DFT results

HSE06 hybrid DFT gives a nearest-neighbor N_O–Zn_Ga pair in monoclinic gallium(III) oxide (remark: N_O–Zn_Ga(+1) is lower with its parts further apart; N_O–Zn_Ga(+1) has rearranged away from the named sites; the host may rearrange around N_O–Zn_Ga(+1)) a magnetic moment (q = +1) of 1 μ_B.
HSE06 hybrid DFT gives a nearest-neighbor Ga_Hf–Si_Hf pair in ordered Hf0.5Zr0.5O2 [Pc] (an ordered alloy) (remark: some electrons of Ga_Hf–Si_Hf(-3) may be the host's own) a charge-state transition level (3-/-) referenced to the VBM of 5.13 eV and a charge-state transition level (3-/-) under the CBM of 0.45 eV.
RPA+ on r²SCAN's orbitals gives a neutral O vacancy (on the site with bonds of Ga 1.94, In 2.21, In 2.21, In 2.23 Å) in InGaZnO4 (ordered crystalline, charge 0) (remark: this method missed its lab check) a formation energy referenced to half an isolated O2 molecule of 5.04 eV.
r2SCAN meta-GGA gives the SmAg2Si2 (001) surface [I4/mmm] (top layer half a plane of Ag, then Si) a WF of 3.6 eV.
r2SCAN meta-GGA predicts that C on Al's site next to interstitial H in alpha-Al2O3 [R-3c] (remark: C_Al–H_i(-2) has rearranged away from the named sites) has a charge-state transition level (2-/0) referenced to the VBM of 4.81 eV.
HSE06 hybrid DFT gives N on Se's site in Cu2MgSiSe4 [Pmn21] (site 2a at 0 0.7 0.34) (remark: further charges may be stable) a zero-phonon line for electron capture in charge state 0 of 1.82 eV, an E_rel (e⁻ capture at q = 0) of 0.16 eV, a mean energy of the phonons coupled to electron capture by a center of charge 0 of 54 meV, a classical electron capture barrier for charge state 0 of 4.41 eV, an Eem (radiative e⁻ capture, initial charge 0) of 1.66 eV and an emission bandwidth at 300 K for electron capture by a center of charge 0 of 0.24 eV.
r²SCAN with HSE06 band edges predicts that the point defect V_Mg in Mg6SnO8 [Fm-3m] (remark: The perfect crystal gains by a distortion that a defect or a carrier set off in another calculation, so it is probably unstable at 0 K, and these numbers are for the undistorted form) has a charge-state transition level (2-/-) referenced to the VBM of 2.01 eV and a charge-state transition level (2-/-) under the CBM of 3.56 eV.
RPA+ on r²SCAN's orbitals gives migration of the La interstitial in zirconium dioxide (monoclinic, triply positive) (remark: this method missed its lab check) an Em along [1 -1 0] of 2.15 eV.
r²SCAN with HSE06 band edges gives Hf on Y's site in Y(BH4)3 [Fm-3c] (in equilibrium with the phases into which the crystal would decompose) a ΔHf (EF = E_VBM + Eg/2) of 2.11 eV.
HSE06 hybrid DFT predicts that the Co3Cr4(PO4)6 (010) surface [P-1] (top layer O (out of CrO3), then CrO2 (out of CrO3) and P, from the bulk band edges) has an ionization potential of 7.5 eV.
r2SCAN meta-GGA gives the (10-14) surface of MgTiN2 [R-3m] (ending in MgTiN2 over MgTiN2, from the bulk band edges) an ionization potential of 4.2 eV.
r2SCAN meta-GGA gives the NiPtSi2 (100) surface [P21/m] (top layer Si, then 2 Ni and, on the other side, top layer Si, then 2 Pt) a surface energy averaged over both terminations of 2.04 J/m^2 and a tensile surface stress averaged over both faces and all in-plane directions of 2.2 N/m.
r²SCAN with HSE06 band edges predicts that the point defect N_O in magnesium selenate [Pnma] (site 4c at 0.12 0.25 0.79) has a charge-state transition level (-/0) referenced to the VBM of 2.71 eV and a charge-state transition level (-/0) under the CBM of 2.91 eV.
HSE06 hybrid DFT gives the Ca2BiFeO6 (111) surface [C2/m] (top layer O, then O and O, from the bulk band edges) a conduction band minimum below the vacuum level of 4.2 eV.
r²SCAN with HSE06 band edges predicts that N on O's site in La2Zn2O5 [Pnma] (site 4c at 0.4 0.25 0.88) (remark: further charges may be stable) has an unpaired-electron count n_unp at a net charge of 0 of 1 and an unpaired-electron count n_unp at a net charge of -1 of 0.00.
r2SCAN meta-GGA predicts that the (101) surface of NdSeF [P4/nmm] (ending in Nd over F) (remark: 4f levels left out) has a mean tensile surface stress (τ11 + τ22)/2 of 0.9 N/m.